DFT results

Co<sub>2</sub>Fe<sub>3</sub>Ni<sub>2</sub> [No. 160], (11-20) surface plane, 3.7 Å film by GGA-PBEsol -> surface formation energy 2.7 J/m²
Cs<sub>2</sub>H<sub>6</sub>MnNa [No. 164], (11-20) surface plane, 12.4 Å film by MS0 (remark: doubtful: it includes the strain energy of another functional's geometry) -> surface formation energy 0.2 J/m²
CuTe<sub>4</sub>Y<sub>5</sub> [No. 87], (110) surface plane, 20.1 Å film by DFT-LDA (remark: doubtful: it includes the strain energy of another functional's geometry) -> surface formation energy 0.7 J/m²
In<sub>2</sub>LaPd<sub>8</sub> [No. 2], (010) surface plane, 12.3 Å film by N12 (remark: doubtful: it includes the strain energy of another functional's geometry) -> surface formation energy 1.3 J/m²
Al<sub>2</sub>Sr [No. 191], (11-20) surface plane, 11.6 Å film by r²SCAN (remark: doubtful: it includes the strain energy of another functional's geometry) -> surface formation energy 1.1 J/m²
OSc<sub>3</sub>Sn [No. 127], (100) surface plane, 12.3 Å film by r2SCAN+rVV10 -> surface formation energy 1.5 J/m²
ordered Hg<sub>0.8</sub>Zn<sub>0.2</sub>Se<sub>0.4</sub>Te<sub>0.6</sub> [No. 160], (11-20) surface plane, 8.9 Å film by r2SCAN+rVV10 (remark: doubtful: it includes the strain energy of another functional's geometry) -> surface formation energy 0.2 J/m²
Nb4SbSe8 [F-43m], (001) surface, 5.3 Å film by r²SCAN -> surface formation energy 0.3 J/m²
NbAsO5 [P4/n], (100) surface, 9.9 Å film by HSE -> surface formation energy 1.2 J/m²
Nb<sub>3</sub>Ta<sub>10</sub> [No. 2], (010) surface plane, 5.4 Å film by r²SCAN -> surface formation energy 3.0 J/m²
CaGa<sub>3</sub>Zn [No. 107], (100) surface plane, 6.2 Å film by HSEsol (remark: doubtful: it includes the strain energy of another functional's geometry) -> surface formation energy 1.0 J/m²
AuV<sub>8</sub> [No. 139], (110) surface plane, 6.3 Å film by PET-OMAD-S (machine-learned potential) -> surface formation energy 3.0 J/m²
BaCo<sub>4</sub>P<sub>4</sub>Y [No. 123], (101) surface plane, 10.6 Å film by HISS (remark: doubtful: it includes the strain energy of another functional's geometry) -> surface formation energy 1.2 J/m²
pyrite-type zinc dioxide, (001) surface plane, 9.8 Å film by TM (remark: doubtful: it includes the strain energy of another functional's geometry) -> surface formation energy 0.9 J/m²
BaCu [No. 166], (11-20) surface plane, 8.7 Å film by rev-vdW-DF2 (remark: doubtful: it includes the strain energy of another functional's geometry) -> surface formation energy 0.6 J/m²
Co<sub>5</sub>Fe<sub>2</sub>Si [No. 55], (100) surface plane, 9.6 Å film by GGA-PBEsol -> surface formation energy 2.8 J/m²